Calculated properties

According to optB88-vdW, a Mo$_{\mathrm{Nb}}$ center in yttrium niobium selenide (YNbSe$_{4}$) [P2/m, #10] (1 in 4) has a density of electronic states g(E) within roughly 0.4 eV on either side of the Fermi level of 0.352 states/eV per atom.
At the DFT (PBE) level, LiNiAl2 [Fm-3m] shows an enthalpy of formation of -0.47 eV atom⁻¹.